First-principles data

We ran r²SCAN+rVV10 on trigonal La₂O₂S(0001) with a cubic YH₂(111) overlayer, coincidence cell 3 and found that its shortest film–substrate distance is 2.21 Å and its interface dipole barrier is 0.866 eV.
We ran r2SCAN on tetragonal GaTa₂ in I4/mcm and found that its bulk modulus B0 is 204 GPa.
When Yb on ZnTe(001) is calculated with r2SCAN, the interfacial energy γ is -3.32 J/m².
We ran r²SCAN+rVV10 on bcc W(110) with a tetragonal Ta₂Ni(110) overlayer and found that its work of separation is 5.54 J/m², its shortest film–substrate distance is 2.55 Å and its ΔΦ (Ta₂Ni relative to W) is -1.04 eV.
We ran r²SCAN+rVV10 on the MgTiO₃(0001)–Ta(110) interface and found that its interfacial separation is 1.52 Å.
When BiITe on PbFI is calculated with HSE06 with r²SCAN's spin-orbit shift, the theoretical energy gap of PbFI is 2.77 eV and the theoretical energy gap of BiITe is 1.17 eV.
We ran r²SCAN+rVV10 with HSE06 band edges on the cubic BaO(100)/cubic K₂Pt(111) heterojunction and found that its VBO (BaO − K₂Pt) is -0.472 eV and its CBO (BaO − K₂Pt) is 0.929 eV.
We ran r²SCAN+rVV10 on orthorhombic Sb₂Se₃(101) with a tetragonal MnPd(001) overlayer, coincidence cell 2 and found that its shortest film–substrate distance is 2.43 Å and its interface dipole barrier is -0.753 eV.
We ran r²SCAN+rVV10 with HSE06 band edges on the rhombohedral KTbS₂(10-14)/tetragonal Cs₂HgO₂(110) heterojunction (remark: 4f levels left out) and found that its VBO (KTbS₂ − Cs₂HgO₂) is 1.30 eV and its CBO (KTbS₂ − Cs₂HgO₂) is 1.03 eV.
We ran r²SCAN+rVV10 on cubic ZrO₂(111) with a rhombohedral InSe(0001) overlayer and found that its work of separation is 0.270 J/m², its shortest film–substrate distance is 3.19 Å and its interface dipole barrier is -0.0614 eV.
When rock-salt titanium nitride is calculated with the RPA on formation and cohesion (on r²SCAN's orbitals) (remark: from hcp Ti), the ΔEf^RPA is -1.76 eV/atom. In experiments on it, the formation enthalpy is -336.6 kJ/mol (NaCl type).
We ran r²SCAN+rVV10 on cubic ZnAl₂O₄(111) with a hexagonal La(0001) overlayer and found that its shortest film–substrate distance is 2.27 Å.
When the junction between GaAs and ZnS₀.₀₆₂₅Se₀.₉₃₇₅ (substrate: GaAs(110)) is calculated with HSE06 + spin-orbit coupling, the VBO (GaAs − ZnS₀.₀₆₂₅Se₀.₉₃₇₅) is 0.968 eV, the theoretical energy gap of GaAs is 1.30 eV and the theoretical energy gap of ZnS₀.₀₆₂₅Se₀.₉₃₇₅ is 2.33 eV.
We ran r2SCAN on cubic Zn₄Se₃S in P-43m and found that its bulk modulus B0 is 68 GPa.
We ran r²SCAN+rVV10 with HSE06 band edges on the cubic CsCl(110)/cubic MgAl₂O₄(110) heterojunction and found that its VBO (CsCl − MgAl₂O₄) is -0.0306 eV and its CBO (CsCl − MgAl₂O₄) is -0.712 eV.
When monolayer PtSeS stacked on monolayer GeSe is calculated with HSE06 with r²SCAN's spin-orbit shift, the theoretical energy gap of GeSe is 1.82 eV and the theoretical energy gap of PtSeS is 2.11 eV.
When the SnO₂(110)–Au(111) interface is calculated with r²SCAN+rVV10, the interfacial separation is 1.96 Å.
When P4/nmm TaMoN(001) on P63mc CdS(11-20) is calculated with r²SCAN+rVV10 (remark: this method failed a lab check: work of separation), the work of separation is 0.890 J/m².
We ran r2SCAN on the ZrSi/AlP(001) contact and found that its interfacial energy γ is 1.16 J/m².
When monolayer YOI stacked on monolayer GeI₂ is calculated with r²SCAN+rVV10 with HSE06 band edges (remark: this method failed a lab check: barrier for holes), the VBO (GeI₂ − YOI) is 0.601 eV.
We ran r²SCAN+rVV10 on cubic MgAl₂O₄(110) with a cubic BAs(110) overlayer and found that its work of separation is 1.49 J/m², its shortest film–substrate distance is 1.44 Å and its interface dipole barrier is 1.55 eV.
We ran r²SCAN+rVV10 on R-3m RbLuS2(10-11) on Fd-3m Si(100) and found that its work of separation is 1.04 J/m², its shortest film–substrate distance is 2.19 Å and its interface dipole barrier is -2.45 eV.
When TiO₂(112) (I4₁/amd) with a tetragonal SnO(001) overlayer is calculated with r²SCAN+rVV10, the work of separation is 0.475 J/m², the shortest film–substrate distance is 2.84 Å and the interface dipole barrier is -1.12 eV.
We ran r²SCAN+rVV10 on cubic Ge(111) with an orthorhombic Al₂TiO₅(010) overlayer, coincidence cell 2 and found that its work of separation is 1.20 J/m², its shortest film–substrate distance is 1.89 Å and its interface dipole barrier is 0.742 eV.
We ran r2SCAN on Mo3La on amorphous ZrO2 (remark: a learned potential made the glass) and found that its separated-electrode WF is 2.79 eV and its work of adhesion Wad for rigid separation is 2.91 J/m².
We ran r2SCAN on orthorhombic PtPd₂Li in Cmmm and found that its shear elastic modulus is 67 GPa and its Young modulus is 176 GPa.
We ran r²SCAN+rVV10 on hexagonal ScTe(10-11) with a bcc V(100) overlayer and found that its work of separation is 2.68 J/m², its shortest film–substrate distance is 2.66 Å and its ΔΦ (V relative to ScTe) is 0.483 eV.
We ran revTPSS on Mg3Co2Ga7 in C2/c and found that its density ρ is 5.84 g cm⁻³ and its density of states at the Fermi energy is 0.39 per eV per atom.
We ran r²SCAN+rVV10 with HSE06 band edges on bcc Nb(110) on orthorhombic Si₂N₂O(110), coincidence cell 2 (remark: this method failed a lab check: a barrier's change between two metals on one substrate) and found that its electron injection barrier is 3.42 eV and its hole injection barrier is 3.23 eV.
We ran r²SCAN+rVV10 on perovskite NdScO₃(101) with a cubic AlP(100) overlayer, coincidence cell 3 and found that its work of separation is 2.20 J/m², its shortest film–substrate distance is 1.81 Å and its interface dipole barrier is 3.13 eV.
When P4/mmm NbRu(101) on P3121 Te(10-10) is calculated with r²SCAN+rVV10, the shortest film–substrate distance is 2.69 Å and the interface dipole barrier is -0.198 eV.
We ran r²SCAN+rVV10 on orthorhombic In₄Se₃(010) with a fcc Al(111) overlayer and found that its shortest film–substrate distance is 2.62 Å and its interface dipole barrier is -0.393 eV.